{"compound": "yttrium monocarbide (YC)", "space_group": "C2/m", "method": "r2SCAN+rVV10", "density [g/cm³]": 5.01, "energy above competing phases [meV/atom]": 33, "cohesive energy [eV/atom]": 6.47, "states at Fermi level [per eV per atom]": 0.31}
{"compound": "Ir₂OS₃", "space_group": "Cm", "method": "r2SCAN+rVV10", "remark": "the magnetic order is undecided", "net moment [μB/atom]": 0.02}
{"compound": "Mn₂ZnC", "space_group": "P6₃/mmc", "method": "DFT-r2SCAN", "volume [Å³/atom]": 11.4}
{"compound": "Ag₄Fe₂InAlO₈", "space_group": "C2/m", "method": "DFT-r2SCAN", "volume [Å³/atom]": 12.6}
{"compound": "ZnGaN₂", "space_group": "P3̄m1", "method": "DFT-r2SCAN", "density [g/cm³]": 5.23, "energy above competing phases [meV/atom]": 119, "cohesive energy [eV/atom]": 3.69, "states at Fermi level [per eV per atom]": 0.15}
{"compound": "CdTe", "space_group": "Pm-3n", "method": "r2SCAN+rVV10", "density [g/cm³]": 4.60, "energy above competing phases [meV/atom]": 153, "cohesive energy [eV/atom]": 2.28, "measured": "CdTe (F-43m): density = 5.85 g/cm³ (300 K); CdTe (zincblende, F-43m): cohesive energy = 2.08 eV per atom"}
{"compound": "CuZn₂FeTe₄", "space_group": "I4̄2m", "method": "r2SCAN+rVV10", "volume [Å³/atom]": 27.2}
{"compound": "MnCrOF2", "space_group": "P2/m", "method": "r2SCAN+U", "volume [Å³/atom]": 12.1}